Computed values

Nb2CN(11-20) (P3m1, trigonal), 6.5 Å thick layer by GGA-PBEsol → surface formation energy 1.71 J/m²
Mn2IrCoGe2(11-20) (P-6m2, hexagonal), 6.2 Å thick layer by SevenNet-l3i5 (machine-learned potential) → surface formation energy 1.45 J/m²
Cd2ZnSTe2(010) (Cm, monoclinic), 6.6 Å thick layer by GGA-PBE → surface formation energy 0.25 J/m²
Si2N2O (Cmc21), (110) surface, 9.3 Å film by MACE-MPA-0 (machine-learned potential) → surface formation energy 1.80 J/m²
NbP(110) (I41md, tetragonal), 4.7 Å thick layer by GGA-PBE (remark: doubtful: it includes the strain energy of another functional's geometry) → surface formation energy 1.94 J/m²
alpha-quartz BeF2(0001) (P3121, trigonal), 8.7 Å thick layer by r²SCAN → surface formation energy 0.95 J/m²
heazlewoodite (Ni3S2), (0001) surface, 11.7 Å thick layer by PET-OMat-S (machine-learned potential) → surface formation energy 1.14 J/m²
LaCuOSe(100) (P4/nmm, tetragonal), 8.0 Å thick layer by GGA-PBE (remark: doubtful: it includes the strain energy of another functional's geometry) → surface formation energy 0.65 J/m²
GaAlAsSb(11-20) (P3m1, trigonal), 10.6 Å thick layer by GGA-PBE → surface formation energy 0.41 J/m²
half-Heusler NbRuSb (F-43m), (110) surface, 6.6 Å film by revPBE (remark: doubtful: it includes the strain energy of another functional's geometry) → surface formation energy 1.75 J/m²
PtAg3Cu4(11-20) (R3m, rhombohedral), 4.1 Å thick layer by LDA (remark: doubtful: it includes the strain energy of another functional's geometry) → surface formation energy 2.01 J/m²
vacancy-ordered double perovskite Cs2SnBr6(111) (Fm-3m, cubic), 12.5 Å thick layer by GGA-PBEsol → surface formation energy 0.07 J/m²
galena (PbS), (001) surface, 5.9 Å thick layer by PET-MAD-S 1.6 (machine-learned potential) → surface formation energy 0.13 J/m²
chalcopyrite LiInTe2(110), 4.6 Å thick layer by GGA-PBE → surface formation energy 0.19 J/m²
PtTe(10-10) (P63/mmc, hexagonal), 14.6 Å thick layer by GGA-PBE (remark: doubtful: it includes the strain energy of another functional's geometry) → surface formation energy 0.32 J/m²
Ti2MoAl(110) (Fm-3m, cubic), 6.7 Å thick layer by GGA-PBE (remark: doubtful: it includes the strain energy of another functional's geometry) → surface formation energy 2.08 J/m²